W diffusion along the Σ = 5 symmetrical [001] tilt boundary on the (210) plane in body-centred cubic Mo
functional: RPBE
remark: the same calculation in r2SCAN missed its lab check; may depend on the cell's width
energy of the W–vacancy complex on Mo sites above the most stable W configuration there: 0.53 eV